Simulation summary

Q: What does r2SCAN give for Lu5Zr3Co16 (P-4m2)?
A: The G-modulus is 42 GPa and the elastic modulus is 114 GPa.

Q: What does r2SCAN give for GaAl2C (P-3m1)?
A: The G-modulus is 59 GPa and the elastic modulus is 151 GPa.

Task: estimate the r2SCAN result for cubic Ir₄Pt₄BeSi₃ (P-43m, No. 215).
Answer: G-modulus 81 GPa and elastic modulus 219 GPa

Task: estimate the r2SCAN+U result for hexagonal Cu₃Ga₂CrO₆ (P6₃/mcm, No. 193).
Answer: G-modulus 62 GPa and elastic modulus 165 GPa

Q: What does r2SCAN give for BPON2 (Cc)?
A: The G-modulus is 155 GPa and the elastic modulus is 349 GPa.

Task: estimate the r2SCAN result for Fe2Pd (Fd-3m).
Answer: G-modulus 86 GPa and elastic modulus 222 GPa

Q: What does r2SCAN give for orthorhombic PoO₂ (Pbca, No. 61)?
A: The G-modulus is 43 GPa and the elastic modulus is 108 GPa.

Task: estimate the r2SCAN result for Sc3Hf3Os4Ir2 (Pmm2).
Answer: G-modulus 109 GPa and elastic modulus 277 GPa

Task: estimate the r2SCAN result for monoclinic Li₂AgTaTe₄ (P2/m, No. 10).
Answer: G-modulus 18 GPa and elastic modulus 47 GPa

Q: What does r2SCAN give for Re8OsPt (P-3m1)?
A: The G-modulus is 216 GPa and the elastic modulus is 544 GPa.

Task: estimate the r2SCAN result for hexagonal LaP (P6₃/mmc, No. 194).
Answer: G-modulus 44 GPa and elastic modulus 111 GPa

Task: estimate the r2SCAN result for orthorhombic GdAgTi₂O₆ (Cmc2₁, No. 36).
Answer: G-modulus 61 GPa and elastic modulus 158 GPa

Task: estimate the r2SCAN+rVV10 result for orthorhombic RbBa₂AlTe₄ (Pnma, No. 62).
Answer: G-modulus 11 GPa and elastic modulus 28 GPa

Task: estimate the r2SCAN+rVV10 result for Y4BiTe4 (P-3m1).
Answer: G-modulus 19 GPa and elastic modulus 48 GPa

Q: What does r2SCAN+rVV10 give for CaNiCo2O6 (C2/m)?
A: The G-modulus is 75 GPa and the elastic modulus is 190 GPa.

Q: What does r2SCAN+rVV10 give for Pd2HfS6 (P-3m1)?
A: The G-modulus is 22 GPa and the elastic modulus is 55 GPa.

Task: estimate the r2SCAN result for orthorhombic NaSr₃Si₄ (Pmm2, No. 25).
Answer: G-modulus 30 GPa and elastic modulus 74 GPa

Task: estimate the r2SCAN result for monoclinic Tm₃S₄ (C2/m, No. 12).
Answer: G-modulus 36 GPa and elastic modulus 94 GPa

Task: estimate the r2SCAN result for hexagonal YBeSi (P6₃/mmc, No. 194).
Answer: G-modulus 89 GPa and elastic modulus 205 GPa

Q: What does r2SCAN give for trigonal YSc₃Tc₈ (P3m1, No. 156)?
A: The G-modulus is 24 GPa and the elastic modulus is 69 GPa.

Q: What does r2SCAN+rVV10 give for monoclinic Cs₂ZnGeTe₄ (C2/c, No. 15)?
A: The G-modulus is 7 GPa and the elastic modulus is 20 GPa.

Q: What does r2SCAN+rVV10 give for monoclinic HgGaAlSiAs₄ (Pc, No. 7)?
A: The G-modulus is 40 GPa and the elastic modulus is 102 GPa.

Task: estimate the r2SCAN result for purple plague (AuAl2) (Fm-3m).
Answer: G-modulus 45 GPa and elastic modulus 119 GPa

Q: What does r2SCAN give for cubic Ba₂AlPaO₆ (Fm-3m, No. 225)?
A: The G-modulus is 78 GPa and the elastic modulus is 200 GPa.

Task: estimate the r2SCAN+rVV10 result for orthorhombic ScBr₂Cl (Immm, No. 71).
Answer: G-modulus 18 GPa and elastic modulus 43 GPa

Q: What does r2SCAN give for O3-NaRhO₂ (R-3m, No. 166)?
A: The G-modulus is 76 GPa and the elastic modulus is 192 GPa.

Task: estimate the r2SCAN result for monoclinic Li₂ThWN₄ (Pc, No. 7).
Answer: G-modulus 20 GPa and elastic modulus 54 GPa

Q: What does r2SCAN give for monoclinic MgTiTaN₃ (C2/m, No. 12)?
A: The G-modulus is 180 GPa and the elastic modulus is 438 GPa.

Q: What does r2SCAN give for CaNdO2 (I41/amd)?
A: The G-modulus is 81 GPa and the elastic modulus is 202 GPa.

Task: estimate the r2SCAN result for rhombohedral Y₂Sc₃Se₅ (R-3m, No. 166).
Answer: G-modulus 40 GPa and elastic modulus 104 GPa

Task: estimate the r2SCAN result for monoclinic ordered CsGa₀.₅Al₀.₅Se₂ (C2, No. 5).
Answer: G-modulus 7 GPa and elastic modulus 18 GPa

Q: What does r2SCAN give for antiperovskite Sr₃BiN?
A: The G-modulus is 40 GPa and the elastic modulus is 94 GPa.